{"formula": "hafnon (HfSiO4)", "case": "point defect Vac_O, charge +1, spin 1/2, about Cs symmetry, nucleus: O with 1 Si at 1.63 Å and 2 Hf at 2.14 to 2.22 Å, 3.47 Å from the atom with the most spin, mean of 2 alike", "xc": "r2SCAN on HSE06 geometries", "remark": "this charge is never the stable one; in a test radical the isotropic part was over 25% off the all-electron value", "isotropic ¹⁷O hyperfine coupling a [MHz]": -7.26, "axial ¹⁷O hyperfine coupling b (A∥ = a + 2b) [MHz]": -2.91}
{"formula": "Si2N2O", "sg": "Cmc21", "case": "O on N's site next to a vacancy of Si, charge -2, spin 1/2, about C1 symmetry, nucleus: O with 2 Si at 1.63 to 1.67 Å, 2.63 Å from the atom with the most spin", "xc": "DD-PBE0 on HSE06 geometries", "isotropic ¹⁷O hyperfine coupling a [MHz]": -2.47, "axial ¹⁷O hyperfine coupling b (A∥ = a + 2b) [MHz]": -2.10, "quadrupole coupling eQVzz/h of ¹⁷O [MHz]": -5.99, "net spin on the atom (in its Voronoi cell) [electrons]": 0.009}
{"formula": "monoclinic HfO2", "sg": "P21/c", "case": "Ni on Hf's site, charge +2, spin 1, about C1 symmetry, nucleus: O with 3 Hf at 2.14 to 2.20 Å, 2.58 Å from the atom with the most spin", "xc": "PBEsol on HSE06 geometries", "remark": "a lower, rearranged state exists", "isotropic ¹⁷O hyperfine coupling a [MHz]": -12.6, "axial ¹⁷O hyperfine coupling b (A∥ = a + 2b) [MHz]": -41.8, "quadrupole coupling eQVzz/h of ¹⁷O [MHz]": -7.48, "net spin on the atom (in its Voronoi cell) [electrons]": 0.538}
{"formula": "alpha-quartz SiO2", "case": "point defect Na_i, charge 0, spin 1/2, about C1 symmetry, nucleus: O with 2 Si at 1.59 to 1.69 Å, 1.69 Å from the atom with the most spin", "xc": "r2SCAN on HSE06 geometries", "remark": "this charge is never the stable one; in a test radical the isotropic part was over 25% off the all-electron value", "isotropic ¹⁷O hyperfine coupling a [MHz]": -137, "axial ¹⁷O hyperfine coupling b (A∥ = a + 2b) [MHz]": -16.7}
{"formula": "ZrHfO4", "sg": "Pc", "case": "point defect Ga_Hf, polar orthorhombic phase, Hf and Zr in alternate (001) planes, charge +1, spin 1, about C1 symmetry, nucleus: O with 1 Ga at 1.95 Å and 2 Zr at 2.05 to 2.20 Å, 2.73 Å from the atom with the most spin", "xc": "PBEsol on HSE06 geometries", "remark": "a lower, rearranged state exists", "isotropic ¹⁷O hyperfine coupling a [MHz]": -1.68, "axial ¹⁷O hyperfine coupling b (A∥ = a + 2b) [MHz]": -5.55, "quadrupole coupling eQVzz/h of ¹⁷O [MHz]": -2.92, "net spin on the atom (in its Voronoi cell) [electrons]": 0.074}
{"formula": "ZnGaInO4", "sg": "P2/m", "case": "point defect Co_Ga, Ga and Zn ordered in rows, charge +1, spin 3/2, about Cs symmetry, nucleus: O with 1 Co at 1.84 Å, 1 Ga at 1.93 Å and 1 Zn at 2.04 Å, 1.84 Å from the atom with the most spin, mean of 2 alike", "xc": "HSE", "remark": "the ground state is unsure", "isotropic ¹⁷O hyperfine coupling a [MHz]": -18.9, "axial ¹⁷O hyperfine coupling b (A∥ = a + 2b) [MHz]": -3.43, "quadrupole coupling eQVzz/h of ¹⁷O [MHz]": 5.43, "field-gradient asymmetry η": 0.63, "net spin on the atom (in its Voronoi cell) [electrons]": 0.199, "net s spin on the atom (in its PAW sphere) [electrons]": 0.008}
{"formula": "alpha-Al2O3", "sg": "R-3c", "case": "point defect Cr_Al, charge 0, spin 3/2, about C3 symmetry, nucleus: O with 3 Al at 1.84 to 1.96 Å and 1 Cr at 1.94 Å, 1.94 Å from the atom with the most spin, mean of 3 alike", "xc": "PBEsol on HSE06 geometries", "isotropic ¹⁷O hyperfine coupling a [MHz]": 2.23, "axial ¹⁷O hyperfine coupling b (A∥ = a + 2b) [MHz]": 1.75, "quadrupole coupling eQVzz/h of ¹⁷O [MHz]": 2.32, "net spin on the atom (in its Voronoi cell) [electrons]": 0.045}
{"formula": "rutile GeO2", "sg": "P42/mnm", "case": "Al on Ge's site, charge 0, spin 1/2, about Cs symmetry, nucleus: O with 3 Ge at 1.89 to 1.90 Å, 2.66 Å from the atom with the most spin, mean of 2 alike", "xc": "r2SCAN on HSE06 geometries", "remark": "in a test radical the isotropic part was over 25% off the all-electron value", "isotropic ¹⁷O hyperfine coupling a [MHz]": -3.01, "axial ¹⁷O hyperfine coupling b (A∥ = a + 2b) [MHz]": -5.68}
{"formula": "cubic Y2O3", "case": "point defect Vac_Y, charge -2, spin 1/2, on the Y site with 6 O at a mean 2.28 Å, about C1 symmetry, nucleus: O with 4 Y at 2.26 to 2.33 Å, 2.79 Å from the atom with the most spin", "xc": "PBEsol on HSE06 geometries", "remark": "this charge is never the stable one", "isotropic ¹⁷O hyperfine coupling a [MHz]": -4.82, "axial ¹⁷O hyperfine coupling b (A∥ = a + 2b) [MHz]": -11.6, "quadrupole coupling eQVzz/h of ¹⁷O [MHz]": -1.61, "net spin on the atom (in its Voronoi cell) [electrons]": 0.076}
{"formula": "4H-SiC", "case": "P_Si-O_i pair, 4H polytype, charge 0, spin 1/2, on the hexagonal site of Si, about Cs symmetry, nucleus: O with 1 C at 1.41 Å and 1 P at 1.59 Å, part of the defect, 1.59 Å from the atom with the most spin", "xc": "HSE", "remark": "this charge is never the stable one", "isotropic ¹⁷O hyperfine coupling a [MHz]": -67.4, "axial ¹⁷O hyperfine coupling b (A∥ = a + 2b) [MHz]": -1.49, "quadrupole coupling eQVzz/h of ¹⁷O [MHz]": -9.73, "field-gradient asymmetry η": 0.43, "net spin on the atom (in its Voronoi cell) [electrons]": 0.017, "net s spin on the atom (in its PAW sphere) [electrons]": 0.007}
{"formula": "monoclinic ZrO2", "case": "point defect Cu_Zr, charge +2, spin 3/2, about C1 symmetry, nucleus: O with 2 Zr at 2.08 to 2.11 Å and 1 O at 2.28 Å, 2.73 Å from the atom with the most spin", "xc": "PBEsol on HSE06 geometries", "remark": "a lower, rearranged state exists; the ground state is unsure", "isotropic ¹⁷O hyperfine coupling a [MHz]": -8.99, "axial ¹⁷O hyperfine coupling b (A∥ = a + 2b) [MHz]": -29.3, "quadrupole coupling eQVzz/h of ¹⁷O [MHz]": -8.58, "net spin on the atom (in its Voronoi cell) [electrons]": 0.621}
{"formula": "rutile SnO2", "sg": "P42/mnm", "case": "Fe on Sn's site, charge 0, spin 2, about D2h symmetry, nucleus: O with 3 Sn at 2.05 to 2.07 Å, 4.69 Å from the atom with the most spin, mean of 2 alike", "xc": "PBEsol on HSE06 geometries", "isotropic ¹⁷O hyperfine coupling a [MHz]": -3.91, "axial ¹⁷O hyperfine coupling b (A∥ = a + 2b) [MHz]": -0.41, "quadrupole coupling eQVzz/h of ¹⁷O [MHz]": 6.42, "net spin on the atom (in its Voronoi cell) [electrons]": 0.012}
{"formula": "wurtzite ZnO", "case": "Vac_Zn-H_i pair, charge +1, spin 1, about Cs symmetry, nucleus: O with 3 Zn at 1.93 Å and 1 H at 2.20 Å, 3.34 Å from the atom with the most spin", "xc": "PBEsol on HSE06 geometries", "isotropic ¹⁷O hyperfine coupling a [MHz]": -2.82, "axial ¹⁷O hyperfine coupling b (A∥ = a + 2b) [MHz]": -3.69, "quadrupole coupling eQVzz/h of ¹⁷O [MHz]": 1.94, "net spin on the atom (in its Voronoi cell) [electrons]": 0.079}
{"formula": "β-Ga2O3", "sg": "C2/m", "case": "C on O's site next to C on O's site, charge -1, spin 1/2, on the O site with 3 Ga at a mean 1.87 Å and the O site with 3 Ga at a mean 1.87 Å, about C2h symmetry, nucleus: O with 3 Ga at 1.85 to 1.94 Å, 3.39 Å from the atom with the most spin, mean of 4 alike", "xc": "PBEsol on HSE06 geometries", "isotropic ¹⁷O hyperfine coupling a [MHz]": -2.34, "axial ¹⁷O hyperfine coupling b (A∥ = a + 2b) [MHz]": -1.70, "quadrupole coupling eQVzz/h of ¹⁷O [MHz]": 5.21, "net spin on the atom (in its Voronoi cell) [electrons]": 0.009}
{"formula": "rutile TiO2", "case": "Al_Ti-Vac_O pair, charge 0, spin 1/2, about C1 symmetry, nucleus: O with 3 Ti at 1.87 to 2.01 Å, 2.01 Å from the atom with the most spin", "xc": "PBEsol on HSE06 geometries", "isotropic ¹⁷O hyperfine coupling a [MHz]": 4.45, "axial ¹⁷O hyperfine coupling b (A∥ = a + 2b) [MHz]": -2.63, "quadrupole coupling eQVzz/h of ¹⁷O [MHz]": 0.82, "net spin on the atom (in its Voronoi cell) [electrons]": 0.018}
{"formula": "rock-salt MgO", "case": "H_i-H_i pair, charge +1, spin 1/2, about D2h symmetry, nucleus: O with 6 Mg at 2.07 to 2.16 Å, 3.07 Å from the atom with the most spin, mean of 4 alike", "xc": "r2SCAN on HSE06 geometries", "remark": "this charge is never the stable one; in a test radical the isotropic part was over 25% off the all-electron value", "isotropic ¹⁷O hyperfine coupling a [MHz]": -13.3, "axial ¹⁷O hyperfine coupling b (A∥ = a + 2b) [MHz]": -2.55}